PBEsol run on Mg7ZnGe4 (P-43m) finished: ΔEf = -0.23 eV atom⁻¹
r²SCAN run on Co₃Ag₃O₄ (cobalt silver oxide) (#166) (remark: not the ground state) finished: ΔEf = -0.20 eV atom⁻¹
LDA run on ordered Hf₀.₅Zr₁.₅Pt (#99) finished: ΔEf = -0.77 eV atom⁻¹
r2SCAN+D3(BJ)-ATM run on Cd₆S₅Se (#160) (remark: doubtful: it includes the strain energy of another functional's geometry) finished: ΔEf = -0.83 eV atom⁻¹
r²SCAN run on Mo₄ZnSiC₂ (#187) finished: ΔEf = -0.10 eV atom⁻¹
BEEF-vdW run on ordered In₀.₂Ga₀.₂Al₀.₆As (#44) finished: ΔEf = -0.39 eV atom⁻¹
r2SCAN+D3(BJ) run on ordered Ge₀.₇₅Si₀.₂₅ (#12) (remark: doubtful: it includes the strain energy of another functional's geometry) finished: ΔEf = 0.01 eV atom⁻¹
PBEsol run on MgSeO₄ (#63) finished: ΔEf = -1.48 eV atom⁻¹; vs expt.: MgSeO4 (phase not stated): formation enthalpy = -968.51 kJ/mol (298 K)